{"compound": "GaAlPSb", "space_group": "R3m", "system": "(10-10) biaxial strain, ε = +3%", "method": "GGA-PBEsol", "V/N [Å3/atom]": 25}
{"compound": "SiPCl", "space_group": "P1", "system": "[001] axis strained uniaxially by -1.6%", "method": "GLLB-SC", "remark": "doubtful", "electron band mass [m₀]": 0.99}
{"compound": "MnFe2Pt4Ni5", "space_group": "Pmm2", "system": "[100] axis strained uniaxially by +3%", "method": "PET-OMat-S (machine-learned potential)", "strain energy Es [meV atom⁻¹]": 5.112, "uniaxial stress (tension positive) [GPa]": 4.184}
{"compound": "BaTiO3", "space_group": "Amm2", "system": "+2.4% equibiaxial strain in (100), other strain components zero", "method": "GGA-PBE", "lowest optical-branch frequency at the BZ center (negative for an imaginary mode) [cm-1]": 63.62}